TaS2, sheet, two layers, parallel, S over S / r2SCAN+D3(BJ) / workfunction 6.07 eV
Y6HfTiO2 (Pmma), 2 + 2 superlattice / MACE-MPA-0 (machine-learned potential) / modulus of rigidity (Hill average) 45.19 GPa / Young's modulus E in the Hill approximation 113.4 GPa / ν_VRH 0.254 / polycrystalline longitudinal sound velocity 4.845 km s⁻¹ / transverse sound velocity vt of the polycrystalline aggregate 2.781 km s⁻¹ / θD^el 325.8 K
Zr4CoPt (I422, No. 97) / PBEsol+DMFT / theoretical band gap 0.00 eV
Co4Ag (R-3m) / hybrid DFT (HSE06) / total magnetic moment per atom 1.53 μB/atom
Au3PdIn (P3m1) / HSE12s / density of electronic states g(E) within roughly 0.4 eV on either side of the Fermi level 0.270 states/eV per atom
VB (Pnma) / vdW-DF2 / density of electronic states g(E) within roughly 0.4 eV on either side of the Fermi level 0.312 states/eV per atom
Na2SrCaSb2 (P-4m2, No. 115), superlattice period 3 + 3 / hybrid DFT (HSE06) / theoretical band gap 2.15 eV
Ba2Ag4Zn2SiGe (Pmm2, No. 25), superlattice period 1 + 1 / PET-OMat-S (machine-learned potential) (remark: doubtful: it relaxed to a cell whose proportions differ from the given one's by over 8%) / enthalpy of formation -0.20 eV atom⁻¹
Ga4AsPSb2 (R-3m, No. 166), superlattice period 2 + 2 / DFT (PBEsol) / enthalpy of formation -0.02 eV atom⁻¹
Zr2Ti2Ag (Cmme, No. 67), superlattice period 2 + 2 / hybrid DFT (HSE06) / theoretical band gap 0.00 eV
ZnSiAsP (I212121, No. 24), superlattice period 1 + 1 / DD-r2SCANH / theoretical band gap 1.88 eV
PdRu (P-6m2), 3 + 3 superlattice / N12 / volume per atom 14.1 Å^3/atom
vanadium aluminum carbide MAX phase (P63/mmc, No. 194) / DFT (LDA) / density of electronic states g(E) within roughly 0.4 eV on either side of the Fermi level 0.556 states/eV per atom
Sn3Pb3SeSTe4 (P1, No. 1), superlattice period 2 + 2 / PET-OMat-S (machine-learned potential) / bulk elastic modulus 31 GPa
L10 CoNi, superlattice period 1 + 1 / LDA (VWN) / density of electronic states g(E) within roughly 0.4 eV on either side of the Fermi level 1.220 states/eV per atom / spin polarisation of the electronic states near the Fermi level -65.90 % / largest single-site spin moment (m_max) 1.638 μB [observed: CoNi (Fm-3m): ordered moment 1.8 μB (for Co, neutron diffraction)]
Fr2ZnCdAs2 (P-6m2), 1 + 1 superlattice / LDA (VWN) / theoretical band gap 0.00 eV
SrCaAg2AsP (P3m1, No. 156), superlattice period 1 + 1 / hybrid DFT (HSE06) / enthalpy of formation -0.84 eV atom⁻¹
Ga4TeSeS2 (P3m1, No. 156), superlattice period 3 + 3 / optPBE-vdW (remark: doubtful: it includes the strain energy of another functional's geometry) / enthalpy of formation -0.55 eV atom⁻¹
HfFeZn2Ag2 (Imm2, No. 44), superlattice period 1 + 1 / hybrid DFT (HSE06) / density of electronic states g(E) within roughly 0.4 eV on either side of the Fermi level 0.302 states/eV per atom / spin polarisation of the electronic states near the Fermi level -48.55 % / largest single-site spin moment (m_max) 3.190 μB
Y2Hf4C3N3 (P2/c, No. 13), superlattice period 2 + 2 / r2SCAN-L / theoretical band gap 0.00 eV
Cu3Sn (P63/mmc, No. 194) / DFT (PBEsol) (remark: doubtful: two programs disagree under PBEsol) / refractive index at 589 nm 2.741 / extinction coefficient κ (λ = 589 nm) 4.234
TaMoC2 (P-6m2, No. 187), superlattice period 1 + 1 / optB88-vdW (remark: doubtful: it includes the strain energy of another functional's geometry) / enthalpy of formation -0.30 eV atom⁻¹
SrY2Se2S2 (P2/m, No. 10), superlattice period 1 + 1 / vdW-DF3-opt2 (remark: doubtful) / electron effective mass m* 0.43 m₀
La2Lu2SiGeO (I4mm, No. 107), superlattice period 1 + 1 / optPBE-vdW / density of electronic states g(E) within roughly 0.4 eV on either side of the Fermi level 0.745 states/eV per atom